| Compound | Space group | Theory | Average volume per atom [Å3/atom] |
|---|---|---|---|
| Ca3LaAu2 | Pmc21 | r2SCAN | 30.2 |
| tetragonal HfVRh₄Zn₂ | P4/mmm, #123 | r2SCAN | 14.2 |
| monoclinic RbPu(CO₃)₂ | C2/c, #15 | r2SCAN | 14.5 |
| monoclinic SrCa₇Mn₈O₂₃ | Pm, #6 | r2SCAN+U | 10.9 |
| rhombohedral K₂SiTe₃O₁₂ | R3̄m, #166 | r2SCAN | 13.2 |
| La3Co7Ni2 | R-3m | r2SCAN | 15.6 |
| Fe2RuGa | F-43m | r2SCAN | 12.8 |
| monoclinic K₂Ca₂OsO₆ | C2/m, #12 | r2SCAN | 15.9 |
| orthorhombic La₂HfSe₅ | Pnma, #62 | r2SCAN | 25.0 |
| Au6GaGe2 | C2/m | r2SCAN | 19.7 |
| trigonal KSrCrF₆ | P3̄1c, #163 | r2SCAN+U | 16.9 |
| Ca2AgGa | Fm-3m | r2SCAN | 24.7 |
| hexagonal Mg₅Pt | P6̄2m, #189 | r2SCAN | 18.9 |
| orthorhombic Fr₂CuNbS₄ | Fddd, #70 | r2SCAN+rVV10 | 31.0 |
| hexagonal Nb₄AuSiC₂ | P6̄m2, #187 | r2SCAN | 14.5 |
| orthorhombic NbVNiRh | Pmmm, #47 | r2SCAN | 13.8 |